Simulation summary

MACE-MPA-0 (machine-learned potential) predicts that Pb8S7Se (space group P2/m) (-1.5% biaxial strain in the (001) plane) has an energy relative to the unstrained cell of 2.605 meV/atom and a mean in-plane stress, positive in tension of -1.012 GPa. rev-vdW-DF2 predicts that SnGeO2 (space group No. 129) (+1.5% biaxial strain in the (001) plane, other dimensions held) has an energy relative to the unstrained cell of 3.799 meV/atom and a mean in-plane stress, positive in tension of 2.760 GPa. PBEsol predicts that CdHgS2 (space group No. 156) (-1% uniaxial strain along [0001]) has an energy relative to the unstrained cell of 0.561 meV/atom and a uniaxial stress, positive in tension of -0.644 GPa. PBEsol gives CsRbSnI6 (space group No. 216) (+0.75% biaxial strain in the (111) plane) an energy relative to the unstrained cell of 0.344 meV/atom and a mean in-plane stress, positive in tension of 0.171 GPa. WC predicts that ReO3-type WO3 (-1.6% uniaxial strain along [001]) has an energy relative to the unstrained cell of 8.014 meV/atom and a uniaxial stress, positive in tension of -11.87 GPa. MACE-MPA-0 (machine-learned potential) predicts that MoP2 (space group C2/m) (+3.38% shear strain between [010] and [001]) has an energy relative to the unstrained cell of 5.167 meV/atom and a shear stress of 3.308 GPa. SevenNet-l3i5+D3(BJ) (machine-learned potential) gives Cs4SnPI3 (space group P-6m2) (+1% uniaxial strain along [0001]) an energy relative to the unstrained cell of 0.451 meV/atom and a uniaxial stress, positive in tension of 0.264 GPa. MACE-MPA-0 (machine-learned potential) predicts that Cs4LiAgV2O8 (space group No. 8) (-3% uniaxial strain along [100]) has an energy relative to the unstrained cell of 1.009 meV/atom and a uniaxial stress, positive in tension of -0.550 GPa. PET-MAD-S 1.6 (machine-learned potential) predicts that YSc2InN4 (space group I4/mmm) (-1.5% uniaxial strain along [110]) has an energy relative to the unstrained cell of 2.687 meV/atom and a uniaxial stress, positive in tension of -4.657 GPa. PET-OMat-S (machine-learned potential) gives Cs4SnS4 (space group No. 215) (+3.6% biaxial strain in the (001) plane) an energy relative to the unstrained cell of 4.917 meV/atom and a mean in-plane stress, positive in tension of 0.507 GPa. PET-OMat-S (machine-learned potential) gives B2 CoFe (space group Pm-3m) (-1.2% biaxial strain in the (001) plane) an energy relative to the unstrained cell of 1.922 meV/atom and a mean in-plane stress, positive in tension of -2.203 GPa. PBE predicts that Sn3C2Ge (space group No. 119) (+1.5% uniaxial strain along [110]) has an energy relative to the unstrained cell of 1.238 meV/atom and a uniaxial stress, positive in tension of 1.502 GPa. LDA predicts that Ti2N2ClBr (space group Pmm2) (+1.5% biaxial strain in the (001) plane) has an energy relative to the unstrained cell of 6.128 meV/atom and a mean in-plane stress, positive in tension of 3.841 GPa. BKS (force field) predicts that α-quartz SiO2 (space group No. 152) (+3% biaxial strain in the (11-20) plane, other dimensions held) has an energy relative to the unstrained cell of 7.666 meV/atom and a mean in-plane stress, positive in tension of 3.003 GPa. MACE-MPA-0 (machine-learned potential) predicts that Mg2SiO4 (space group No. 164) (-1% uniaxial strain along [0001]) has an energy relative to the unstrained cell of 0.993 meV/atom and a uniaxial stress, positive in tension of -2.941 GPa. PBEsol+D3 predicts that rock salt AgCl (space group No. 225) (+1.5% uniaxial strain along [110]) has an energy relative to the unstrained cell of 0.261 meV/atom and a uniaxial stress, positive in tension of 0.325 GPa. PBEsol predicts that CdHgTe2 (space group No. 160) (-1% uniaxial strain along [1-100]) has an energy relative to the unstrained cell of 0.432 meV/atom and a uniaxial stress, positive in tension of -0.381 GPa. LDA predicts that luzonite-type In3GaAs4 (space group No. 215) (-1.5% uniaxial strain along [110]) has an energy relative to the unstrained cell of 1.300 meV/atom and a uniaxial stress, positive in tension of -1.161 GPa. LDA gives anatase TiO2 (space group I41/amd) (-3% biaxial strain in the (110) plane) an energy relative to the unstrained cell of 14.74 meV/atom and a mean in-plane stress, positive in tension of -6.893 GPa. PBEsol predicts that Ga5AlN6 (space group No. 157) (+3% biaxial strain in the (0001) plane) has an energy relative to the unstrained cell of 25.18 meV/atom and a mean in-plane stress, positive in tension of 11.57 GPa. MACE-MPA-0 (machine-learned potential) predicts that SnBi2Te4 (space group No. 119) (+0.5% uniaxial strain along [001]) has an energy relative to the unstrained cell of 0.196 meV/atom and a uniaxial stress, positive in tension of 0.349 GPa. PET-OMAD-S (machine-learned potential) gives RhSi (space group No. 14) (-1.5% biaxial strain in the (001) plane) an energy relative to the unstrained cell of 6.349 meV/atom and a mean in-plane stress, positive in tension of -5.255 GPa. PBEsol predicts that Ga4SbP3As2 (space group No. 8) (-1% biaxial strain in the (001) plane) has an energy relative to the unstrained cell of 1.294 meV/atom and a mean in-plane stress, positive in tension of -0.854 GPa. PET-MAD-S 1.6+D3(BJ) (machine-learned potential) predicts that Ga8As7P (space group P3m1) (-0.8% biaxial strain in the (0001) plane) has an energy relative to the unstrained cell of 1.401 meV/atom and a mean in-plane stress, positive in tension of -1.322 GPa.